Calculated properties

| crystal | symmetry | system | functional | remark | result |
|---|---|---|---|---|---|
| trigonal Cd3Se2Te | #156 | +3% biaxial strain in the (0001) plane, other dimensions held | r2SCAN | - | strain energy 17.46 meV atom⁻¹; mean in-plane normal stress in the tension-positive convention 2.827 GPa |
| rhombohedral aluminium carbide | #166 | +3% biaxial strain in the (0001) plane, other dimensions held | PET-OMAD-S (machine-learned potential) | - | strain energy 26.27 meV atom⁻¹; mean in-plane normal stress in the tension-positive convention 11.39 GPa |
| orthorhombic Ba2PdO3 | #71 | +3% biaxial strain in the (001) plane, other dimensions held | r2SCAN | - | strain energy 19.75 meV atom⁻¹; mean in-plane normal stress in the tension-positive convention 5.862 GPa |
| trigonal NiCuAl | #156 | +2.4% biaxial strain in the (10-10) plane | PBE | doubtful: it includes the strain energy of another functional's geometry | strain energy -1.525 meV atom⁻¹ |
| trigonal MgZnO2 | #156 | -3% biaxial strain in the (10-10) plane, other dimensions held | rigid-ion Morse (force field) | - | strain energy 24.84 meV atom⁻¹; mean in-plane normal stress in the tension-positive convention -15.49 GPa |
| orthorhombic W2MoO9 | #65 | +2.25% shear strain between [001] and [010] | PBEsol | - | strain energy 1.363 meV atom⁻¹; shearing stress 1.294 GPa |
| rhombohedral manganese(II) selenide | #166 | -1% biaxial strain in the (0001) plane | MACE-MPA-0 (machine-learned potential) | - | strain energy 1.201 meV atom⁻¹; mean in-plane normal stress in the tension-positive convention -0.958 GPa |
| hexagonal Ru9Rh | #187 | -1.2% biaxial strain in the (0001) plane | GFN1-xTB (tight binding) | - | strain energy 6.204 meV atom⁻¹; mean in-plane normal stress in the tension-positive convention -6.055 GPa |
| GaAl2N3 | P-3m1 | +2.4% biaxial strain in the (10-10) plane | PBEsol | - | strain energy 17.22 meV atom⁻¹; mean in-plane normal stress in the tension-positive convention 12.72 GPa |
| lanarkite-type dilead molybdate | - | +3% uniaxial strain along [100], other dimensions held | PET-MAD-S 1.6 (machine-learned potential) | - | strain energy 3.128 meV atom⁻¹; uniaxial stress (tension positive) 1.877 GPa |
| trigonal InAlN2 | #156 | -1.5% uniaxial strain along [0001] | r2SCAN | - | strain energy 2.775 meV atom⁻¹; uniaxial stress (tension positive) -4.475 GPa |
| WZ indium(III) phosphide | - | +2% biaxial strain in the (0001) plane, other dimensions held | WC | - | strain energy 9.704 meV atom⁻¹; mean in-plane normal stress in the tension-positive convention 2.906 GPa |
| hexagonal Ti3Co3Ge2Si | #174 | +1.5% biaxial strain in the (10-10) plane | PET-OMat-S (machine-learned potential) | - | strain energy 4.932 meV atom⁻¹; mean in-plane normal stress in the tension-positive convention 3.882 GPa |
| trigonal Hf2NbO6 | #164 | -3% biaxial strain in the (0001) plane | MACE-MPA-0 (machine-learned potential) | - | strain energy 15.86 meV atom⁻¹; mean in-plane normal stress in the tension-positive convention -7.721 GPa |
| tetragonal BaTiO3 | P4mm | +1% uniaxial strain along [001] | PBE | - | strain energy 0.132 meV atom⁻¹; uniaxial stress (tension positive) 0.542 GPa |
| monoclinic zirconium oxide | #14 | -1.5% uniaxial strain along [010] | rigid-ion Morse (force field) | - | strain energy 1.776 meV atom⁻¹; uniaxial stress (tension positive) -2.095 GPa |